First-principles data

Formula  Space group  Case  Theory  Remark  Surface formation energy [J/m²]
Mn3SiC  R-3m  (11-23) surface  r2SCAN  perhaps lowered by a distortion  1.71
Y24Al7RuO48  Cm  (021) surface  r2SCAN  -  1.12
Bi2Sb2Te2S (0001)  R-3m  -  r²SCAN+D4  -  0.16
GaAlAsP (10-11)  R3m  -  r2SCAN  may be polar  1.09
Y2Ir2Al (112)  Immm  -  r2SCAN  -  1.40
Ca2La3Ge3 (11-20)  P6_3/mcm  -  r2SCAN  -  0.90
Ta5Ru (201)  C2/m  -  r2SCAN  -  2.88
MnGa2S4 (110)  I-4  -  r2SCAN  may be polar  0.69